According to r2SCAN+rVV10, LiLaTe2 (space group I41/amd) has an atomic volume of 32.1 Å^3/atom.
According to DFT-PBEsol, titanium tantalum nitride (Ti3Ta2N6) (space group C2/m, #12) has an atomic volume of 10.3 Å^3/atom.
At the r2SCAN+rVV10 level, rubidium palladium selenide (Rb2PdSe4) (space group C2/m, #12) shows an atomic volume of 30.3 Å^3/atom.
According to DFT-r2SCAN, rhodium iridium oxide (RhIrO4) (space group Cmm2, #35) has an atomic volume of 10.5 Å^3/atom.